Computed values

Crystal; Symmetry; Case; Method; Remark; Result
As4SiSr4; P-43n, cubic; -; r2SCAN+rVV10; -; "shear modulus G 31 GPa; modulus of elasticity in tension 77 GPa"
SrMg5Pt2; Immm; -; r2SCAN+rVV10; -; magnetic moment per atom 0.00 μ_B/atom
GeSe12Si2Zn6(102) slab; I-42m, tetragonal; -; r²SCAN; perhaps lowered by a distortion; E_surf 0.39 J/m²
Be3Ru; I4/mmm, tetragonal; -; r²SCAN; -; magnetic moment per atom 0.00 μ_B/atom
C4HfZr4(310) slab; I4/m, tetragonal; -; r²SCAN; -; E_surf 1.90 J/m²
aluminum tetraoxycarbide (Al4CO4); Cmc2_1, orthorhombic; -; r2SCAN+rVV10; -; "ρ 2.76 g/cm^3; E_hull (compound itself excluded from the hull) 27 meV per atom; cohesive energy 6.32 eV atom⁻¹"
YMgNi4; F-43m; (111) surface, sites: 2; RPA, on RPBE's structures; -; E_ads^RPA(CO) -1.89 eV
PdRuSc2; P4/mmm, tetragonal; -; r²SCAN; -; energy cost of the most favourable interchange of two atoms of different species 0.59 eV
CdZn4O5; I-4m2; -; HSE06+D3; -; cell volume per atom 12.4 Å3/atom
Al2BeN4Si; Pc, monoclinic; -; HSE06+D3; -; "theoretical minimum vertical gap between the valence and conduction bands 6.56 eV; ρ 3.36 g/cm^3; E_hull (compound itself excluded from the hull) 19 meV per atom"
sodium sulfite (Na2SO3); P-3, trigonal; (0001)-oriented surface; r²SCAN; -; H2 adsorption energy ΔE_ads in the molecular state from r2SCAN -0.07 eV
CdGa6Te10; C2; -; r2SCAN+rVV10; -; "ECS flatness 1.145; relative area of the most exposed facet family in the Wulff construction 18 %; Wulff-averaged surface energy 0.48 J/m²"